Simulation summary

| Formula | Space group | System | Method | Remark | Result |
|---|---|---|---|---|---|
| MoCoPt14 | P4/mmm | neutral Co_Pt (site 2 of 5), 32-atom cell, from the pure elements | r²SCAN+rVV10 | doubtful: it includes the strain energy of another functional's geometry | formation energy 0.0 eV |
| MgBe2Te3(0 1 0) | Cc | 12.6 Å film | DFT (PBEsol) | - | calculated smallest direct gap 2.093 eV |
| Sc5RhAu4(1 1 0) | P4/mmm | 7.0 Å film | DFT-LDA | - | density of states within about 0.2 eV of the Fermi level 0.884 states/eV per atom |
| Bi2O2Se | I4/mmm | Cr_Bi, 1 in 10 | r2SCAN meta-GGA | doubtful: the run may have ended in a false, metastable or unconverged electronic or spin state | mean distance from the doped site to its 4 nearest neighbours 1.940 Å |
| CoNi3Cu4 | P-4m2 | Pt substituting for Co, 1 in 4 | r2SCAN meta-GGA | - | lattice constant a 3.586 Å; lattice constant c 6.966 Å; mean distance from the doped site to its 12 nearest neighbours 2.558 Å; change in volume per atom 1.376 % |
| YScIrNi | F-43m | - | rev-vdW-DF2 | doubtful: it includes the strain energy of another functional's geometry | formation energy -0.7 eV per atom |
| ordered Hf0.5Ti0.5Ni(11-20) | R-3m | 8.3 Å film | HSE06 hybrid DFT | - | density of states within about 0.2 eV of the Fermi level 0.464 states/eV per atom |
| Cs2PdTe2 | Immm | - | rMS-RPBEl | doubtful: it includes the strain energy of another functional's geometry | formation energy -0.8 eV per atom |
| Co2Pt3Ni | P-3 | neutral Co_Ni, 36-atom cell, from the pure elements | HSE06 hybrid DFT | doubtful: it includes the strain energy of another functional's geometry | formation energy -0.4 eV |
| ordered AlP0.25As0.75 | Pm | neutral V_As (site 3 of 3), 32-atom cell, from the pure elements | DFT-LDA | doubtful: it includes the strain energy of another functional's geometry | formation energy 4.2 eV |
| Y3Ag3Ga8 | C2/m | Ti_Y (17-fold site), 1 in 6 | r2SCAN meta-GGA | doubtful | substitution energy 2.1 eV |
| Sr2SiGeS6 | Fm-3m | - | DFT-LDA | doubtful: it includes the strain energy of another functional's geometry | energy of mixing from SrSiS3 and SrGeS3 in the Pm-3m structure -11.72 meV/atom |